First-principles data

NiCaOS in Cmc21
functional: hybrid DFT (HSE06)
remark: doubtful: it relaxed to a cell whose proportions differ from the given one's by over 8%
N(E) within ~0.4 eV of EF: 0.332 states/eV per atom
highest phonon frequency at q = 0 for the cell used in the calculation: 561.2 cm^-1

MgSnF6 in P312
functional: DFT (LDA)
remark: doubtful
reciprocal of the direction-averaged inverse hole effective mass: 3.309 m_e

RuNbTa in I4mm
functional: hybrid DFT (HSE06)
E_form: -0.38 eV/atom

Zn2HgCdMg2Te6 in P2, (001) biaxial strain, ε = -2.4%
functional: TPSSh
calculated direct band gap: 1.116 eV

Sc4Lu in I4/mmm
functional: hybrid DFT (HSE06)
calculated band gap Eg: 0.00 eV

GaCaSi in Pmmm
functional: HSE12+SOC
average volume per atom: 21.7 Å^3/atom

ZnNi2Pd in P4/mmm
functional: PBEsol+DMFT
calculated band gap Eg: 0.00 eV

CuIrS2 in P21/m
functional: LDA+U
average volume per atom: 17.7 Å^3/atom

SnGeSi4 in P3m1, +1.6% uniaxial strain along [0001], other dimensions held
functional: hybrid DFT (HSE06)
E_strained − E_unstrained: 3.131 meV per atom
tension-positive uniaxial stress: 2.725 GPa

CdBaOPo in P63mc
functional: PET-MAD-S 1.6 (machine-learned potential)
arithmetic mean of the Voigt and Reuss shear moduli: 19.90 GPa
VRH-averaged elastic modulus E: 51.86 GPa
elastic tensor component C11: 77.64 GPa
elastic tensor component C12: 38.48 GPa
elastic tensor component C13: 28.52 GPa
elastic tensor component C33: 57.15 GPa

In2BNP2 in Cm
functional: DFT (LDA)
N(E) within ~0.2 eV of EF: 0.063 states/eV per atom

PtTa in Pmma
functional: PET-OMAD-S (machine-learned potential)
highest phonon frequency at q = 0 for the cell used in the calculation: 198.4 cm^-1

ZnAgAu5 in P4/mmm
functional: DFT (r2SCAN)
average volume per atom: 17.8 Å^3/atom

Zr4C2SbP in P-6m2
functional: DFT (r2SCAN)
average volume per atom: 16.9 Å^3/atom

GaScAg2SSe3 in P1
functional: HISS
calculated band gap Eg: 2.96 eV

HfRhPtGa in I-4m2
functional: DFT-PBEsol
K0: 208 GPa

AgTi2 in I4/mmm
functional: DFT (r2SCAN)
remark: without LO-TO splitting
top zone-centre optical mode: 294 cm^-1

Zn3Cu2PtZr3 in P-62m
functional: DFT-PBEsol
remark: without LO-TO splitting
top zone-centre optical mode: 222 cm^-1

TlNa2KBrCl3 in Pm, (001) biaxial strain, ε = +3%
functional: DFT (r2SCAN)
lowest optical-branch frequency at the BZ center (negative for an imaginary mode): 46.55 cm^-1

Al3In4N7 in R3m
functional: RS-DDH
calculated direct band gap: 1.595 eV

In2SSeTe in Cm
functional: DFT-PBEsol
E_form: -0.40 eV/atom

AgCs2As in Cmcm
functional: DFT-PBEsol
remark: doubtful
effective mass of electrons: 0.37 m_e

Ni4PdCo in F-43m
functional: DFT (r2SCAN)
K0: 138 GPa

BeRbCl3 in Cmc21
functional: r2SCAN+D3(BJ)
reciprocal of the direction-averaged inverse hole effective mass: 1.891 m_e

Pb5GeSe6 in C2/m
functional: GLLB-SC
calculated band gap Eg: 0.83 eV

B2 AlPd, shear strain of +1.12% between the [110] and [001] directions
functional: AM05
N(E) within ~0.2 eV of EF: 0.316 states/eV per atom
mean carrier speed at the Fermi energy: 10.40 10⁵ m/s
E_strained − E_unstrained: 0.510 meV per atom
shear stress σs: 1.084 GPa

CuLiFrPo2 in I-4m2
functional: r2SCAN+D3(BJ)-ATM+SOC
E_form: -0.57 eV/atom

HfZr3O in Pm-3m
functional: DFT (r2SCAN)
remark: without LO-TO splitting
top zone-centre optical mode: 455 cm^-1

Mg2Zn3O5 in Cm, on the lattice of Cd2Zn3O5
functional: hybrid DFT (HSE06)
calculated band gap Eg: 2.86 eV
expt.: Zn0.6Mg0.4O (alloy, wurtzite, P63mc): optical gap 4.35 eV (film, 298 K, approximate, excitonic absorption edge, barrier layers, optical transmittance)

InBa3N3 in P63/m, using the Ba3GaN3 cell parameters
functional: HISS
calculated direct band gap: 1.583 eV

TeAsI in P3m1
functional: HSE06+D3
calculated band gap Eg: 1.46 eV

Hf2ZrGa3 in Cmmm, +2.25% biaxial strain in the (001) plane
functional: DFT (r2SCAN)
longest Zr–X distance (X = first-shell neighbor): 3.082 angstrom
perpendicular strain ε⊥ along the (001) normal: -2.114 %